When a (10-11)-oriented surface of rhenium technetium oxide (Re2TcO6) in P-31m, trigonal is calculated with r2SCAN, the surface energy is 1.65 J/m^2. When a (11-20)-oriented surface of chromium telluride (Cr5Te6) in P-31m, trigonal is calculated with r2SCAN, the surface energy is 0.48 J/m^2.